DFT results

| formula | space group | functional | mean nearest-neighbour (NN) distance of scandium for a coordination number of 2 [angstrom] |
|---|---|---|---|
| Bi2CoScZr2Hf3 | Ama2 | r2SCAN | 2.584 |